DFT results

We ran DFT-PBEsol on IrCoTa<sub>10</sub> (C2/m) (remark: doubtful: it relaxed to a cell whose proportions differ from the given one's by over 8%) and found that its average DOS within approximately ±0.4 eV of the Fermi level is 0.751 states/eV per atom, its spin polarisation near the Fermi level is 2.58 %, its largest on-site spin moment is 0.661 Bohr magnetons and its mixing enthalpy with respect to Cmmm Ta<sub>5</sub>Ir and Cmmm Ta<sub>5</sub>Co is 4.070 meV/atom.
When RhCu5Al6 (Cmmm) is calculated with DFT-HSE06, the average DOS within approximately ±0.4 eV of the Fermi level is 0.143 states/eV per atom.
When a neutral Mg vacancy in Mg2VRh5B2 (P4/mbm) (40-atom cell) is calculated with r²SCAN+D3(BJ)-ATM, the average DOS within approximately ±0.4 eV of the Fermi level is 0.359 states/eV per atom, the spin polarisation near the Fermi level is 16.75 %, the cell spin magnetic moment is 0.997 Bohr magnetons and the largest on-site spin moment is 0.320 Bohr magnetons.
We ran r²SCAN+rVV10 on the point defect Pb<sub>In</sub> in InAuCa (Pnma) (12.5% Pb) and found that its average DOS within approximately ±0.4 eV of the Fermi level is 0.431 states/eV per atom.
When a neutral Ge interstitial in Sn2Ge3 (I41) (30-atom cell) is calculated with LAK, the average DOS within approximately ±0.4 eV of the Fermi level is 0.147 states/eV per atom.
When the neutral point defect Va<sub>Cr</sub> (7-fold site) in Cr<sub>3</sub>HfGe<sub>2</sub> (P6<sub>3</sub>/mmc) (36-atom cell) is calculated with DFT-r2SCAN (remark: doubtful), the average DOS within approximately ±0.4 eV of the Fermi level is 0.432 states/eV per atom, the spin polarisation near the Fermi level is -49.32 %, the cell spin magnetic moment is 11.96 Bohr magnetons and the largest on-site spin moment is 2.958 Bohr magnetons.
When the point defect In<sub>Al</sub> in AlMoTi<sub>2</sub>C<sub>2</sub> (P6<sub>3</sub>mc) (1 in 8) is calculated with DFT-PBEsol, the average DOS within approximately ±0.4 eV of the Fermi level is 0.348 states/eV per atom.
When the neutral point defect Va<sub>La</sub> in TaZrLaN<sub>3</sub> (P2<sub>1</sub>/m) (24-atom cell) is calculated with TM, the average DOS within approximately ±0.4 eV of the Fermi level is 0.347 states/eV per atom.
When the neutral point defect C<sub>i</sub> in In<sub>4</sub>Cu (C2/m) (30-atom cell) is calculated with DFT-PBEsol, the average DOS within approximately ±0.4 eV of the Fermi level is 0.387 states/eV per atom.
We ran rev-vdW-DF2 on WTaS<sub>2</sub>Se<sub>2</sub> (Pm) and found that its average DOS within approximately ±0.4 eV of the Fermi level is 0.403 states/eV per atom.
When CuThAsO (P4/nmm) is calculated with DFT-r2SCAN, the average DOS within approximately ±0.4 eV of the Fermi level is 0.044 states/eV per atom.
We ran r²SCAN-L on the point defect Sn<sub>Ti</sub> (site 1 of 2) in NbTi<sub>2</sub>ZrN<sub>4</sub> (P4mm) (1 in 8) and found that its average DOS within approximately ±0.4 eV of the Fermi level is 0.441 states/eV per atom.
We ran DFT-PBEsol on Ga<sub>2</sub>LaSr (P-1) and found that its average DOS within approximately ±0.4 eV of the Fermi level is 0.834 states/eV per atom.
We ran r²SCAN+D3(BJ)-ATM on TaWS3Se (Cm) and found that its average DOS within approximately ±0.4 eV of the Fermi level is 0.447 states/eV per atom.
We ran r²SCAN+rVV10 on the point defect I<sub>S</sub> (site 1 of 4) in 6R-tantalum disulfide (2.78% I) (remark: doubtful: the cells may differ in a second way, such as a distortion that only some of them made, so their differences needn't come from the stated change) and found that its average DOS within approximately ±0.4 eV of the Fermi level is 0.435 states/eV per atom.
We ran DFT-PBEsol on Mg9AlPd4Cu2 (Cm) (middle pair) and found that its average DOS within approximately ±0.4 eV of the Fermi level is 0.339 states/eV per atom and its binding energy E<sub>b</sub> of the defect pair (negative for attraction) is 0.006 eV.
When Zr<sub>2</sub>HfS<sub>2</sub>Te<sub>4</sub> (Cm) is calculated with rVV10, the average DOS within approximately ±0.4 eV of the Fermi level is 0.287 states/eV per atom.
When ordered Hf<sub>0.5</sub>Ti<sub>1.5</sub>NbC<sub>3</sub> (C2/m) is calculated with DFT (LDA), the average DOS within approximately ±0.4 eV of the Fermi level is 0.280 states/eV per atom.
We ran r²SCAN+rVV10 on the neutral point defect Va<sub>V</sub> (next to 6 N) in VNb<sub>2</sub>CN<sub>2</sub> (P3m1) (48-atom cell) and found that its average DOS within approximately ±0.4 eV of the Fermi level is 0.420 states/eV per atom, its spin polarisation near the Fermi level is 9.71 %, its cell spin magnetic moment is 3.053 Bohr magnetons and its largest on-site spin moment is 0.732 Bohr magnetons.
When the point defect Cr<sub>Ru</sub> in Ir<sub>3</sub>Ru (P6<sub>3</sub>/mmc) (1 in 6) is calculated with DFT-PBEsol, the average DOS within approximately ±0.4 eV of the Fermi level is 1.047 states/eV per atom.
We ran DFT-PBEsol on the neutral point defect Cu<sub>Mn</sub> in Ga<sub>2</sub>CuRh<sub>4</sub>Mn (P4/mmm) (32-atom cell) (remark: not the ground state) and found that its average DOS within approximately ±0.4 eV of the Fermi level is 0.756 states/eV per atom, its spin polarisation near the Fermi level is 23.13 %, its cell spin magnetic moment is 11.07 Bohr magnetons and its largest on-site spin moment is 3.369 Bohr magnetons.
When the neutral point defect Va<sub>Pt</sub> (6-fold site) in ordered Sr<sub>0.5</sub>Ca<sub>0.5</sub>Pt<sub>4</sub>B (P-31m) (36-atom cell) is calculated with r²SCAN+D3(BJ), the average DOS within approximately ±0.4 eV of the Fermi level is 0.448 states/eV per atom.
We ran DFT-PBEsol on Sn<sub>2</sub>LaLi (Cmcm) and found that its average DOS within approximately ±0.4 eV of the Fermi level is 0.301 states/eV per atom.
When the point defect Gd<sub>La</sub> in Al<sub>3</sub>CuPd<sub>2</sub>La<sub>3</sub> (P31m) (1 in 9) is calculated with TASK, the average DOS within approximately ±0.4 eV of the Fermi level is 0.444 states/eV per atom, the spin polarisation near the Fermi level is 0.40 %, the cell spin magnetic moment is 7.259 Bohr magnetons and the largest on-site spin moment is 6.863 Bohr magnetons.
When IrTaGe (Pnma) is calculated with DFT-r2SCAN, the average DOS within approximately ±0.4 eV of the Fermi level is 0.308 states/eV per atom.
When the point defect Sn<sub>Ga</sub> in GaTa<sub>2</sub>C MAX phase (P6<sub>3</sub>/mmc) (1 in 8) is calculated with r²SCAN+SOC, the average DOS within approximately ±0.4 eV of the Fermi level is 0.357 states/eV per atom.
When PtMoHf<sub>2</sub>Si<sub>2</sub> (Pmc2<sub>1</sub>) is calculated with r²SCAN+SOC, the average DOS within approximately ±0.4 eV of the Fermi level is 0.616 states/eV per atom.
We ran HSE12s on a neutral Nb-on-Mo antisite (site 3 of 3) in NbMo11Al4 (I-42m) (32-atom cell) (remark: doubtful: the average over energy may be far from the value at the Fermi level itself, and can even change the other way) and found that its average DOS within approximately ±0.4 eV of the Fermi level is 0.310 states/eV per atom.
When Ag5Cu4 (I4/mmm) is calculated with LDA (VWN), the average DOS within approximately ±0.4 eV of the Fermi level is 0.306 states/eV per atom.
We ran DFT-HSE06 on the point defect Al<sub>Zn</sub> (next to 2 Ga and 1 Zn) in GaZn<sub>3</sub>Hf<sub>2</sub> (Pmm2) (1 in 18) and found that its average DOS within approximately ±0.4 eV of the Fermi level is 0.331 states/eV per atom.
When Ga<sub>9</sub>Sr<sub>5</sub> (R-3m) is calculated with r²SCAN+SOC, the average DOS within approximately ±0.4 eV of the Fermi level is 0.360 states/eV per atom.
We ran TM on the neutral point defect Se<sub>Ag</sub> in V<sub>3</sub>Ag<sub>2</sub>S<sub>6</sub>Se (P31m) (36-atom cell) (remark: doubtful: the cells may differ in a second way, such as a distortion that only some of them made, so their differences needn't come from the stated change) and found that its average DOS within approximately ±0.4 eV of the Fermi level is 0.489 states/eV per atom.